DFT results

diamond cubic Si (space group Fd-3m), In on Si's site next to interstitial C, charge 0, spin 1/2, about Cs symmetry, nucleus: Si with 1 C at 1.80 Å, 3 Si at 2.33 to 2.48 Å and 1 In at 3.02 Å, 1.8 Å from the atom with the most spin | r2SCAN on HSE06 geometries (remark: sensitive to the k-mesh; rough, as it's sensitive to the k-mesh; the isotropic part lacks core polarization) | A_iso(²⁹Si): 29.0 MHz | anisotropic HF interaction constant b for ²⁹Si (defined by A∥ = a + 2b): -1.25 MHz